| Compound | System | Theory | Remark | Hf 4f7/2 XPS binding energy on the vacuum scale with single-line experimental calibration [eV] |
|---|---|---|---|---|
| amorphous HfO2 with 6.7 OH per nm² | surface Hf atom (bonded to 6 O; 3.3 Å below the surface's top heavy atom; one of 4 alike) | PBEsol ΔSCF on r2SCAN+rVV10 geometries | its lab check passed, but had no case like this; one small patch, and a learned potential made the glass; its calibration, in a metal, may not carry over; less sure for a transition metal in a compound | 20.45 |